DFT results

compound; symmetry; case; theory; remark; VBM depth below vacuum (semi-local functional) [eV]; semilocal electron affinity χ = E_vac − EC [eV]
AlInTeO6(10-12); P-31c; -; r2SCAN+rVV10; about 1.0 eV less on a face of like energy; 8.37; 5.50
YAlB2O6(10-14); R-3; -; r²SCAN; -; 7.44; 1.30
TaScMg2O6(11-20); R3; against: GaAs; r²SCAN; -; 7.40; 2.47
HfCs12SiTe2F16(100); P4/mmm; -; r2SCAN+rVV10; the crystal distorts in a learned potential; 2.04; -0.67